## ScInAl2N4 in Cmmm
SevenNet-l3i5 (machine-learned potential) results
atomic volume: 11 Å3/atom

## cubic Laves phase LuAl2 in Fd-3m, on the lattice of ScAl2
r2SCAN results
electronic DOS in a window of about ±0.2 eV centered on the Fermi energy: 0.564 states/eV per atom